Simulation summary

orthorhombic palladium monogermanide was studied in DFT (r2SCAN), where its net spin moment equals 0.0 μ_B/atom.
The (100) face of BaAgInSn2 in I4mm was studied in DFT (r2SCAN), where its work function Φ equals 3.7 eV.
KMnPO4 in P-1 was studied in r2SCAN+U, where its net spin moment equals 0.0 μ_B/atom.
MnFe4Si3 in Amm2 (transition: Curie) was studied in r2SCAN disordered spins, where its TC^MFA (disordered spins) equals 850 K.
Cr2Se3 in P-31c was studied in DFT (r2SCAN), where its bulk modulus K equals 62 GPa.
The (001) face of GeSi2O6 in C2 was studied in DFT (r2SCAN), where its surface energy σ equals 0.6 J/m^2.
Within ensemble Monte Carlo (on r2SCAN's valleys corrected by HSE06, with an input set by hand), Be2Ge2AsP3 in C2 (bands: hse06, direction: fastest, kelvin: 300, field: 100, length: 50, mass: 0.175, alpha: 0.4) (remark: with an input chosen by hand) is found to have a maximum electron drift velocity of 1.699 10⁷ cm/s, an electric field to reach 90% of the maximum electron drift velocity of 21 kV/cm, a drop in electron drift velocity from its peak to its value at twice the peak field of 13 %, an electron drift velocity under an applied field of 100 kV/cm of 1.31 10⁷ cm/s, an ensemble-averaged electron energy at a field strength of 100 kV/cm of 0.822 eV and a mean electron velocity over the first 50 nm of travel (E = 100 kV/cm) of 2.81 10⁷ cm/s.
Within HSE06 with spin-orbit coupling, Bi4MgTe7 in P-3m1 is found to have a SOC-included electronic gap at the HSE06 level of 0.08 eV and a signed inversion gap at the HSE06 level (positive if normal, negative if inverted) of -0.14 eV.